r2SCAN predicts that Ge migration by the interstitial mechanism in C in Fd-3m (path: the lowest for long-range travel, charge 0) (remark: a change of spin could lower the barrier) has a migration barrier of 7.86 eV.
LC-ωPBE-D3(BJ)/SMD//B3LYP-D4 predicts that the bond-breaking attack of HF with H3O⁺ on the Si–Si bond of the Si model cluster SiH2(SiH3)-SiH3 in water (3 further explicit waters, etchant at 1 mol/L, its parts already together, direct path with no adduct) (remark: this method missed its lab check) has a Gibbs energy of the reactant complex relative to the separated reactants (25 °C) of 32.0 kJ/mol, a Gibbs energy of the transition state relative to the separated reactants (Si-F forms, Si-Si breaks and 3 H transfers, 25 °C) of 150.4 kJ/mol and a Gibbs energy of the product complex relative to the separated reactants (25 °C) of -32.1 kJ/mol.
LAK on r2SCAN geometries gives c-Si (Fd-3m) containing 1.5×10²¹ As atoms per cm³ on lattice sites (3.12 at.%) (periodic array of neutral dopants, at the undoped r2SCAN lattice, no spin-orbit coupling) (remark: the same calculation in HSE06 missed its lab check) an optical effective mass (undoped host with as many electrons in rigid bands) of 0.388 m_e and a unscreened plasma energy (undoped host with as many electrons in rigid bands) of 2.35 eV.
harmonic transition-state theory on optB88-vdW//rev-vdW-DF2 gives Cl abstraction from adsorbed cyclo[CH(SiCl)CHCHCHCH] giving adsorbed cyclo[CH(Si)CHCHCHCH] and adsorbed Cl on Ni-terminated δ-Ni2Si(100) (b < a < c setting) (remark: the same calculation in rev-vdW-DF2 missed its lab check on barriers; no saddle, as the path falls straight to the products) a log10 of the forward rate constant in s⁻¹ (200 °C) of 12.1, a log10 of the forward rate constant in s⁻¹ (300 °C) of 12.2, a log10 of the forward rate constant in s⁻¹ (400 °C) of 12.2 and a log10 of the backward rate constant in s⁻¹ (300 °C, per site at unit coverages) of 9.9.
DD-r2SCAN gives Sc replacing Ga in IGZO (InGaZnO4) in No. 10 (with its cations ordered, in its lowest form at each charge) (remark: not checked against measurements) a relaxation volume (charge 0) of 6.3 Å³, a slope of the formation energy with tensile biaxial strain in the (001) plane (charge 0) of -46 meV/% and a slope of the formation energy with tensile strain under uniaxial stress along [100] (charge 0) of -2 meV/%.
r2SCAN gives Mn on the Al site at the (112)[1-10] symmetric tilt grain boundary in θ-CuAl2 (substituting on the most open Al site, one solute atom per 0.83 nm²) (remark: not checked against measurements) a segregation energy from a substitutional site in bulk CuAl2 (negative if bound) of -0.15 eV.
PBEsol predicts that the band of the antisymmetric Ir-O stretch of O bonded to three Ir (8 modes per cell) on Ir(111), with a quarter layer of O in fcc hollows (2×2) (1.0 nm² cell) (remark: not checked against measurements) has an infrared intensity (per cell, field normal to the surface) of 0.0 km/mol.
PBEsol predicts that the band of the antisymmetric C-H stretch of CH3 bonded to N (the highest in wavenumber of 3 such; one mode per cell) at the reacting site after the step O-H* + Hf(NEtMe)4 → O-Hf(NEtMe)3* + HNEtMe on Ge(100)-(2×1), with one OH and one H on each dimer, and every OH on the same side of the row (1.3 nm² cell) (remark: the product may have lower forms) has a harmonic wavenumber of 3024 cm-1.
PBEsol gives fcc Au Σ7 (321)[-111] symmetrical tilt boundary containing Sn (one solute atom per 0.95 nm²) (remark: only its sign in r2SCAN was checked against measurements) a Rice-Wang change in the work of separation per solute atom (negative if embrittling) (solute left where the cleavage finds it) of -0.37 eV.
LAK on r2SCAN geometries predicts that a Zn atom (neighbours O at 1.87, 1.94, 2.00 and 2.07 Å; nearest metal Zn at 3.02 Å; 2.45 Å from the defect) at interstitial H (charge +1; as a hydroxyl; nearest metals Zn at 2.3 Å, Zn at 2.4 Å, Zn at 2.5 Å, Zn at 2.7 Å and Zn at 3.0 Å) in Ga-Zn-O in the amorphous phase (Ga:Zn at. ratio 1:5) (remark: such values missed their lab check; a learned potential made the glass) has a quadrupole coupling C_Q of ⁶⁷Zn of -21.6 MHz and a field-gradient asymmetry η of 0.83.
r2SCAN+rVV10 gives the reaction Si3H8(g) → SiH(SiH3)2* + H* (dissociative adsorption) at two neighbouring rebonded atoms at a step's foot (bare Si and bare Si) on adsorbate-free Si(001)-2×1 with SB steps in the rebonded configuration (4.73 nm² cell) (remark: not checked against measurements; other bonds change too; the steps were kept buckled, though a level form with spins is lower in some methods) an adsorption energy before reaction (negative if bound) of -0.86 eV.
HSE06 on r2SCAN geometries predicts that an In atom (with a share of the trapped electrons; neighbours O at 2.14, 2.17, 2.19 and 2.46 Å; nearest metal Zn at 2.54 Å; 1.52 Å from the defect) at an O vacancy (charge 0; the missing O was bonded to 1 In and 3 Zn; nearest metals In at 1.5 Å, Zn at 1.5 Å, Zn at 2.4 Å, Zn at 2.9 Å and In at 3.5 Å) in amorphous oxide with a metal composition of In:Ga:Zn = 5:1:6 (remark: such values missed their lab check, which had only other elements; a learned potential made the glass; it may ionize in a larger cell) has a quadrupole coupling C_Q of ¹¹⁵In of -182 MHz and a field-gradient asymmetry η of 0.56.
HISS predicts that an N vacancy near the interface of a Si3N4 layer on the polar faces of GaN (3.4 Å into the amorphous Si3N4 from interface 1, the Ga face, (0001), of GaN against Si3N4, at a site bonded to 3 Si) (remark: one site in one model; the same calculation in HSE06 missed its lab check) has a transition level above valence band of GaN (+1/0) of 3.22 eV and a transition level above valence band of GaN (0/-1) of 3.67 eV.
ωB97X-D3(BJ) gives gaseous tBuCHO (name: 2,2-dimethylpropanal) a shortest C-H bond length of 1.100 Å, a longest C-H bond length of 1.122 Å, a shortest C-C bond length of 1.523 Å, a longest C-C bond length of 1.539 Å and a C-O bond length of 1.205 Å.
rev-vdW-DF2 gives the Si-terminated TiSi(210) slab with SiBrI adsorbed (bulk axes b < c < a) a net Bader charge on the adsorbate of -0.60 e, a work function change on adsorption (one adsorbate per 0.97 nm²) of 0.04 eV and a highest harmonic wavenumber of the adsorbate of 318 cm-1.
RPBE//rev-vdW-DF2 gives the reaction WO2Cl2(g) + 5 SiH3CH3(g) → WSi2(s) + SiCl2(g) + 2 SiO(g) + 15/2 H2(g) + 5 CH3(g) (remark: this method missed its lab check, putting depositions too far uphill) an electronic reaction energy of 12.94 eV, a reaction free energy with each gas at 1 bar (200 °C) of 6.26 eV, a reaction free energy with each gas at 1 bar (300 °C) of 5.06 eV and a reaction free energy with each gas at 1 bar (400 °C) of 3.85 eV.
r2SCAN gives a P–O defect pair (P_{Si}–O_{i}) in β-silicon nitride (charge -1, Cs symmetry, atom: the defect's O, with 1 P, 9 N and 2 Si as neighbours) an on-site force constant (stiffest axis, with all other atoms held) of 56.1 eV/Å², an on-site force constant (middle axis, with all other atoms held) of 10.5 eV/Å² and an on-site force constant (softest axis, with all other atoms held) of 5.29 eV/Å².
RPBE//rev-vdW-DF2 gives CHNH2(a) → NH2(a) + CH(a), CoAl(110), Al/Co termination an activation barrier from the adsorbed reactant of 0.49 eV.
PBEsol (partly with r2SCAN force constants) + T-matrix and Boltzmann transport predicts that V_Si in 4H-silicon carbide (4H polytype, hexagonal (h) Si site, charge +2, no free-carrier scattering, averaged over directions) (remark: the same calculation in r2SCAN missed its lab check on dopants that give free carriers; the defect's scattering is probably a little low; the change in the bonds probably reaches beyond the atoms calculated; from a small supercell, whose images affect the defect strongly; a lower structure may have been missed; this charge state may not be the stable one; sensitive to a small gap between the defect's levels) has a threshold defect concentration (lowering the lattice thermal conductivity at 300 K by 10%) of 2.2e+18 cm⁻³ and a threshold defect concentration (lowering the lattice thermal conductivity at 300 K by 50%) of 2.9e+19 cm⁻³.
LDA gives antipolar orthorhombic Pbca HfO2 with a titanium cation fraction of 6.25% (clamped to the polar phase's (111) plane at +2% biaxial strain, in its own lowest orientation, one quasi-random Hf30Ti2O64 cell) (remark: not checked against measurements) an energy relative to the polar Pca21 film of -3.4 meV per formula unit.
LDA on r2SCAN+rVV10 geometries predicts that a T-phase (P42/nmc) HfO2 (101) film with 5 layers of metal ions and vacuum on both sides (indexed on a 3.6 × 3.6 × 5.2 Å cell, in-plane lattice relaxed, with areas as cut, bare) (remark: not checked against measurements) has an energy of the crystal that it was cut from relative to the bulk monoclinic (P21/c) phase of 114.6 meV per cation.
r2SCAN predicts that Ni substituting for W at the Σ9 (114)[1-10] symmetric tilt grain boundary in bcc W (one Ni atom per 0.21 nm² of boundary, pulled along its normal at 0 K with the lateral lattice held, 34-site bicrystal 4.5 Å across at its narrowest with boundaries 13 Å apart) (remark: not checked against measurements; usually a few % past an instability) has an ideal tensile strength (the highest normal stress) of 31.3 GPa.
HISS predicts that an O vacancy near the interface of amorphous SiO2 on amorphous InGaZnO4 (model 2) (1.2 Å into the amorphous InGaZnO4 from interface 1, total charge +1, reaction: H in the O vacancy → the vacancy + H on a nearby anion) (remark: one path at one site in one model; the products have a lower arrangement; not checked against measurements) has a reverse barrier of 0.77 eV and a reaction energy (final less initial state) of 0.73 eV.
rev-vdW-DF2 gives Ru(PF3)2 adsorbed on CsCl-type RuSi(110) with Ru/Si termination a shortest bond from adsorbate Ru to surface Si of 2.31 Å, a shortest bond from adsorbate Ru to surface Ru of 2.79 Å, a Ru-P bond length within the adsorbate of 2.23 Å and a longest F-P bond length within the adsorbate of 1.59 Å.